DFT (PBEsol) predicts that a (10$\bar{1}$0)-oriented surface of NbAu$_{2}$ (P6/mmm) (16.0 Å film) has a density of states within about 0.2 eV of the Fermi energy of 0.691 states/eV per atom.
DFT (PBEsol) gives a (100)-oriented surface of BaZn$_{2}$AsSb (P4/nmm) (7.3 Å film) a density of states within about 0.2 eV of the Fermi energy of 0.425 states/eV per atom.
hybrid DFT (HSE06) gives Hf$_{3}$Zr$_{2}$C$_{5}$ (I4/mmm) a density of states within about 0.2 eV of the Fermi energy of 0.093 states/eV per atom.
DFT (r2SCAN) predicts that a (11$\bar{2}$0)-oriented surface of Mg$_{2}$InN (P6$_{3}$/mmc) (6.4 Å film) (remark: doubtful: the cells may differ in a second way, such as a distortion that only some of them made, so their differences needn't come from the stated change) has a density of states within about 0.2 eV of the Fermi energy of 0.239 states/eV per atom.
WC predicts that WAlO$_{4}$ (Cmmm) has a density of states within about 0.2 eV of the Fermi energy of 0.198 states/eV per atom.
DFT (r2SCAN) predicts that a (11$\bar{2}$0)-oriented surface of BaAg$_{2}$ (P6/mmm) (9.6 Å film) (remark: doubtful) has a density of states within about 0.2 eV of the Fermi energy of 0.446 states/eV per atom.
MS-B86bl predicts that a (001) film of Nb2VC2 (about 11 Å thick (on the ordered crystal's own axes)) has a density of states within about 0.2 eV of the Fermi energy of 0.599 states/eV per atom.
HSEsol+SOC predicts that a (100) slab of Hf$_{5}$In$_{2}$ (about 13 Å thick ({211} on the underlying cubic axes), with Nb for the outermost Hf) has a density of states within about 0.2 eV of the Fermi energy of 0.588 states/eV per atom.
HSE03 gives the (110) surface of Ni4AgAl5 (P4/mmm) (8.1 Å film) a density of states within about 0.2 eV of the Fermi energy of 0.357 states/eV per atom.
DFT (r2SCAN) gives Heusler MnFe$_{2}$Ge a density of states within about 0.2 eV of the Fermi energy of 0.904 states/eV per atom, a Fermi velocity averaged over the Fermi surface of 2.582 10⁵ m/s, a spin polarisation near the Fermi level of -18.73 % and a largest local magnetic moment (spin contribution) of 2.278 Bohr magnetons.
DFT (r2SCAN) gives a (10$\bar{1}$0)-oriented surface of Y$_{3}$PtGa$_{3}$Sn$_{2}$ (P$\bar{6}$2m) (18.8 Å film) a density of states within about 0.2 eV of the Fermi energy of 0.360 states/eV per atom.
DFT (PBEsol) predicts that a (10$\bar{1}$0)-oriented surface of Li$_{2}$IrSi$_{3}$ (P6$_{3}$/mmc) (4.3 Å film) (remark: doubtful) has a density of states within about 0.2 eV of the Fermi energy of 0.397 states/eV per atom.
DFT (PBEsol) gives a (110)-oriented surface of Ta$_{3}$TiVC$_{5}$ (I4mm) (6.6 Å film) a density of states within about 0.2 eV of the Fermi energy of 0.388 states/eV per atom.
DFT (PBEsol) predicts that a (100) slab of AgIn (about 13 Å thick (on the ordered crystal's own axes), with Sn for the outermost In) has a density of states within about 0.2 eV of the Fermi energy of 0.415 states/eV per atom.
HSE12s predicts that a (001) slab of Ca$_{2}$ScO$_{3}$ (about 10 Å thick ({110} on the underlying cubic axes), with Sr for the outermost Ca) has a density of states within about 0.2 eV of the Fermi energy of 0.205 states/eV per atom.
r2SCAN+rVV10 predicts that the (100) surface of SrAg2GeSi (I4mm) (6.6 Å film) has a density of states within about 0.2 eV of the Fermi energy of 0.370 states/eV per atom.
r2SCAN+D4+SOC gives a (001)-oriented surface of CuIn$_{2}$Sb$_{2}$ (P2$_{1}$/c) (5.6 Å film) (remark: doubtful) a density of states within about 0.2 eV of the Fermi energy of 0.267 states/eV per atom.
DFT (r2SCAN) predicts that Ag$_{4}$Sn (I4/m) has a density of states within about 0.2 eV of the Fermi energy of 0.257 states/eV per atom.
hybrid DFT (HSE06) predicts that a (100)-oriented surface of Ti$_{2}$Pt$_{3}$Zn (C2/m) (4.1 Å film) has a density of states within about 0.2 eV of the Fermi energy of 0.292 states/eV per atom, a spin polarisation near the Fermi level of 15.30 % and a largest local magnetic moment (spin contribution) of 0.397 Bohr magnetons.
SOGGA gives a (100)-oriented surface of Pd$_{4}$Cu$_{5}$ (I4/mmm) (8.0 Å film) a density of states within about 0.2 eV of the Fermi energy of 0.712 states/eV per atom.
WC gives ScNbGe (I4/mmm) a density of states within about 0.2 eV of the Fermi energy of 1.065 states/eV per atom.
r2SCAN+rVV10 gives a (100)-oriented surface of TiCoNiZn (I$\bar{4}$m2) (7.7 Å film) a density of states within about 0.2 eV of the Fermi energy of 0.744 states/eV per atom.
hybrid DFT (HSE06) gives the (110) surface of HfRuFeGa (F-43m) (4.3 Å film) a density of states within about 0.2 eV of the Fermi energy of 0.393 states/eV per atom, a spin polarisation near the Fermi level of -12.18 % and a largest local magnetic moment (spin contribution) of 3.118 Bohr magnetons.
DFT (PBEsol) predicts that HfCu$_{2}$ (P6/mmm) has a density of states within about 0.2 eV of the Fermi energy of 0.481 states/eV per atom and a Fermi velocity averaged over the Fermi surface of 4.557 10⁵ m/s.